Simulation summary

- InNi2O6Pb (R3, rhombohedral): DFT (r2SCAN) resistivity × mean free path (ρλ) 38.6 10⁻¹⁶ Ω m², ρ0λ along the optimal transport axis 33.5 10⁻¹⁶ Ω m², resistivity × electron MFP, worst axis 41.8 10⁻¹⁶ Ω m², current spin polarization (I_maj − I_min)/(I_maj + I_min) 100 %
- Al2InN3 (Cmc21, orthorhombic): an optimally tuned hybrid (PBE-based) tuned short-range Fock exchange fraction α 21.7 %, spread of the WF selected for tuning 1.94 Å²